With r2SCAN+rVV10, we obtain for PtN2Se2 (space group No. 12) a platinum phonon band centre of 151 cm^-1, a nitrogen phonon band centre of 463 cm^-1 and a selenium phonon band centre of 179 cm^-1.